r²SCAN0 gives Zr₇Sr₁₆PoO₃₂ in P1̄ a density of 5.31 g/cm³.